Task: estimate the r2SCAN result for Ca<sub>2</sub>CuN<sub>2</sub> (#139).
Answer: interband part of Im ε(ω) at a photon energy of 0.5 eV 12, interband part of Im ε(ω) at a photon energy of 0.75 eV 5.5, interband part of Im ε(ω) at a photon energy of 1 eV 3.3, interband part of Im ε(ω) at a photon energy of 1.25 eV 13, interband part of Im ε(ω) at a photon energy of 1.5 eV 2.3 and interband part of Im ε(ω) at a photon energy of 2 eV 1.4

Task: estimate the r2SCAN result for Na<sub>2</sub>Sc<sub>2</sub>Sb<sub>2</sub>O (#139).
Answer: interband part of Im ε(ω) at a photon energy of 0.5 eV 7.4, interband part of Im ε(ω) at a photon energy of 0.75 eV 6.6, interband part of Im ε(ω) at a photon energy of 1 eV 6.4, interband part of Im ε(ω) at a photon energy of 1.25 eV 5.8, interband part of Im ε(ω) at a photon energy of 1.5 eV 5.6 and interband part of Im ε(ω) at a photon energy of 2 eV 7.5

Q: What does r2SCAN give for NiAlSn (F-43m)?
A: The interband part of Im ε(ω) at a photon energy of 0.5 eV is 24, the interband part of Im ε(ω) at a photon energy of 0.75 eV is 5.2, the interband part of Im ε(ω) at a photon energy of 1 eV is 2.3, the interband part of Im ε(ω) at a photon energy of 1.25 eV is 1.8, the interband part of Im ε(ω) at a photon energy of 1.5 eV is 3.2 and the interband part of Im ε(ω) at a photon energy of 2 eV is 6.6.

Task: estimate the r2SCAN result for BaCaAl (#107).
Answer: interband part of Im ε(ω) at a photon energy of 3 eV 6.2 and interband part of Im ε(ω) at a photon energy of 5 eV 3.3

Task: estimate the r2SCAN result for Pt<sub>3</sub>Zn<sub>3</sub>Ga (#166).
Answer: interband part of Im ε(ω) at a photon energy of 3 eV 9.1 and interband part of Im ε(ω) at a photon energy of 5 eV 5.4

Q: What does r2SCAN give for Co<sub>3</sub>RuIr<sub>4</sub> (#123)?
A: The interband part of Im ε(ω) at a photon energy of 3 eV is 16 and the interband part of Im ε(ω) at a photon energy of 5 eV is 6.9.

Task: estimate the r2SCAN result for YFe4B (P6/mmm).
Answer: interband part of Im ε(ω) at a photon energy of 3 eV 14 and interband part of Im ε(ω) at a photon energy of 5 eV 6.4

Q: What does r2SCAN give for NbPt<sub>2</sub>Be (#123)?
A: The interband part of Im ε(ω) at a photon energy of 3 eV is 15 and the interband part of Im ε(ω) at a photon energy of 5 eV is 11.